## Nb5 Si3 (P6₃/mcm), hafnium replacing niobium (HfNb) (8-fold site), 10% Hf doping
r²SCAN+SOC results
DOS near EF (about ±0.4 eV): 0.692 states/eV per atom

## LaZrN2 (R-3m), P substituting for N, 1 in 14
HSE06 hybrid DFT results
energy of substitution: 1.83 eV

## Cu1 Pd3 Y4 (Pmm2), neutral copper-on-yttrium antisite (CuY) (next to 2 Cu and 5 Pd), 32-atom cell, μi = μi(pure element)
PET-OMAD-S (machine-learned potential) results
defect formation enthalpy ΔHf: 1.95 eV

## Ca1 Nb2 Ru3 (P4/mmm), gold replacing ruthenium (AuRu) (14-fold site), site fraction 1/12
MS-B86bl results
remark: doubtful: it includes the strain energy of another functional's geometry
energy of substitution: 0.97 eV

## Au1 La5 Ru2 (Fmmm), cobalt replacing ruthenium (CoRu), site fraction 1/8
r2SCAN meta-GGA results
energy of substitution: 1.01 eV

## FeIr2Pt (I-4m2), (100) surface, 7.6 Å film
PBEsol+DMFT results
maximum long-time d-shell magnetic moment in the paramagnetic phase: 2.694 μ_B
instantaneous d-shell moment (maximum over sites): 2.882 μ_B

## Ge2 S2 Sb2 Te3 (Cm)
HSE06 hybrid DFT results
calculated electronic band gap: 0.67 eV

## As4 Ca2 Pd3 Sc1 (P4̄m2), zirconium replacing scandium (ZrSc), site fraction 1/4
DFT (PBEsol) results
DOS near EF (about ±0.4 eV): 0.364 states/eV per atom